Simulation summary

| compound | symmetry | system | functional | remark | result |
|---|---|---|---|---|---|
| Al substituting for Ti at the Σ5 (210)[001] symmetric tilt boundary in rocksalt TiN | - | Ti substitutional site, 1.0 Å off the boundary plane, 1 solute/0.80 nm² | DFT-r2SCAN | not checked against measurements | segregation energy from a substitutional site in bulk TiN (negative if bound) -0.04 eV |
| theta-Al2O3 | - | magnesium–magnesium complex (Mg_Al–Mg_Al), charge 0, spin 1, on the Al site with 6 O at a mean 1.93 Å and the Al site with 6 O at a mean 1.93 Å, about Ci symmetry, nucleus: Mg with 6 O at 1.96 to 2.13 Å, part of the defect, 2.13 Å from the atom with the most spin, mean of 2 alike | r²SCAN on HSE06 geometries | - | net spin on the atom (in its Voronoi cell) -0.004 electrons |
| I-covered Ru(0001) at a coverage of 4.0 I atoms/nm², starting from the clean surface | - | 0.76 nm² slab cell | r²SCAN+rVV10 | from a provisional projection | mean ICOHP of the intact back bonds to Ru before the modification (surface Ru bonded to 1 I of the added atoms) -1.57 eV; mean ICOHP of the intact back bonds to Ru after the modification (surface Ru bonded to 1 I of the added atoms) -1.52 eV |
| β-Si3N4(0001) with 6.0 F and 6.0 NH per nm² | - | etch step (*N)2(*NH)SiF + Cl(g) → (*N)2SiClF + *NH• (Cl• breaking the Si-N back bond (to *NH), from the Si side), 1.50 nm² cell | r²SCAN+rVV10 | this method missed its lab check on barriers; a higher saddle may lie on the way; a lower path may exist; any barrier to the etchant's arrival is left out; semilocal DFT tends to lower or remove radicals' barriers; the saddle covers only a later part of the step; the saddle may be that of another motion; without the halogen atom's spin-orbit coupling | transition-state energy (relative to the separated reactants) 3.78 eV |
| cassiterite (SnO2) | - | indium–indium complex (In_Sn–In_Sn), charge -1, spin 1/2, about Cs symmetry, nucleus: In with 6 O at 2.06 to 2.21 Å, part of the defect, 2.21 Å from the atom with the most spin | r²SCAN on HSE06 geometries | the isotropic part lacks core polarization | isotropic ¹¹⁵In hyperfine coupling a -64.4 MHz; axial ¹¹⁵In hyperfine coupling b (A∥ = a + 2b) -1.54 MHz |
| gas-phase proton-transfer reaction Ta(CH3)3(OH)Cl + H2O → Ta(CH3)3(OH)2 + HCl | - | - | ωB97M-V//ωB97X-D3(BJ) | this method missed its lab check on transition metals' reaction enthalpies | reaction enthalpy at 298 K 17.6 kJ/mol; Gibbs energy of reaction at 100 °C and 1 bar 15.2 kJ/mol; Gibbs energy of reaction at 200 °C and 1 bar 14.6 kJ/mol; Gibbs energy of reaction at 300 °C and 1 bar 13.8 kJ/mol; Gibbs energy of reaction at 400 °C and 1 bar 12.9 kJ/mol |
| bare AlN(10-10) | - | Ti atom (in Cl3Ti; bonded to 3 Cl, and to 2 N of the surface) of the adsorbed product of the step TiCl4 → TiCl3* + Cl*, coverage 1.08 per nm² | HSE06 ΔSCF on r²SCAN+rVV10 geometries | not checked against measurements; the product may have lower forms; less sure, as electrons probably drifted into a level that the hole pulls down; less sure for a transition metal in a compound | core-level Ti 2p3/2 binding-energy shift (relative to Ti bonded to 4 Cl in gaseous TiCl4) -3.29 eV |
| GaAs | - | interstitial iron atom (Fe_i), charge +2, spin 2, about C3v symmetry, nucleus: Ga with 4 As at 2.43 to 2.55 Å, 5.02 Å from the atom with the most spin, mean of 3 alike | DD-PBE0 on HSE06 geometries | the isotropic part lacks core polarization | isotropic ⁶⁹Ga hyperfine coupling a 0.69 MHz; axial ⁶⁹Ga hyperfine coupling b (A∥ = a + 2b) 2.00 MHz |
| amorphous In-Ga-Zn oxide (In:Ga:Zn = 1:2:1) | - | Zn atom (bonded to 4 O; 2.76 Å from the defect) at an O vacancy holding one H (charge +1; as H on metal; the missing O was bonded to 1 In and 2 Ga; nearest metals Ga at 1.8 Å, In at 2.3 Å, Zn at 2.8 Å, Zn at 2.8 Å and Zn at 3.1 Å) | DFT-r2SCAN | such values missed their lab check; a learned potential made the glass | quadrupole coupling C_Q of ⁶⁷Zn -15.9 MHz; field-gradient asymmetry η 0.55 |
| gaseous CrF2 | - | name: chromium difluoride | G0W0@ωB97X-D3(BJ)//ωB97X-D3(BJ) | not checked against measurements | binding energy of occupied level 1 (counted from the highest, with levels of like energy grouped) 10.0 eV; binding energy of occupied level 2 (counted from the highest, with levels of like energy grouped) 10.5 eV; binding energy of occupied level 3 (counted from the highest, with levels of like energy grouped) 11.6 eV; binding energy of occupied level 4 (counted from the highest, with levels of like energy grouped) 14.2 eV; binding energy of occupied level 5 (counted from the highest, with levels of like energy grouped) 14.4 eV; binding energy of occupied level 6 (counted from the highest, with levels of like energy grouped) 14.8 eV |
| 4H-SiC | P63mc | B on Si's site next to Mg on Si's site, 4H polytype, charge -1, spin 1, on the quasi-cubic site of Si and the quasi-cubic site of Si, about C1 symmetry, nucleus: Si with 4 C at 1.87 to 1.91 Å, 1.89 Å from the atom with the most spin | DFT-HSE06 | the ground state is unsure; the isotropic part lacks core polarization | isotropic ²⁹Si hyperfine coupling a 15.1 MHz; axial ²⁹Si hyperfine coupling b (A∥ = a + 2b) -0.51 MHz |
| CH3 on C6H6-precovered Mo(110) (1.7 C6H6/nm²) | - | slab cell with a surface area of 1.75 nm² | rev-vdW-DF2 | - | shortest bond from adsorbate C to surface Mo 2.29 Å; longest C-H bond length within the adsorbate 1.13 Å |
| InGaZnO4 (amorphous, low density, 5.24 g/cm³) | - | nearest metal to an H on metal at an O vacancy holding one H (charge -1; with two electrons trapped on metals) | LAK ΔSCF on r²SCAN geometries | not checked against measurements; a learned potential made the glass; some sites may ionize in a larger cell; some sites include a lasting rearrangement of the glass; most sites are probably less stable than at charge +1 | scatter (1σ) of the core-level Ga 2p binding-energy shift (over 16 sites where that is Ga) 0.28 eV |
| WC | P-6m2 | interstitial He, most stable site, He next to 3 W and 6 C | DFT-r2SCAN | - | shortest He-W distance 1.83 Å; shortest He-C distance 2.22 Å; distance of He from the nearest ideal W site 1.68 Å |
| a-Si2N2O | - | reaction Si-N + HCl → Si-Cl + H-N of one molecule with one Si-N bond, averaged over 3 representative bonds | PBE0-D3(BJ) on r²SCAN+rVV10 geometries | the same calculation in r2SCAN+rVV10 missed its lab check on reaction energies; a learned potential made the glass; many such bonds gave no path; at some sites the attacked bond doesn't fully break | reaction energy (from the free gas and the empty glass, negative if favourable) 1.02 eV |
| aqueous Si-Si bond cleavage of SiH2-Si by HF2⁻ plus NH4⁺, ten-atom silicon cage capped with H, edge site, as on the (100) face (cluster model) | - | 3 extra explicit H2O, [preassociated etchant] = 1 M, associative mechanism | ωB97M-V/SMD//B3LYP-D4 | this method missed its lab check | Gibbs energy of the reactant complex relative to the separated reactants (25 °C) 25.0 kJ/mol; Gibbs energy of the first transition state relative to the separated reactants (Si-F forms and 2 H transfers, 25 °C) 76.7 kJ/mol; Gibbs energy of the first intermediate relative to the separated reactants (adduct, 25 °C) 61.5 kJ/mol; Gibbs energy of the second intermediate relative to the separated reactants (with the bond broken and a new group on the center, 25 °C) 88.8 kJ/mol; Gibbs energy of the third transition state relative to the separated reactants (H transfer, 25 °C) 97.5 kJ/mol; Gibbs energy of the product complex relative to the separated reactants (25 °C) -47.1 kJ/mol |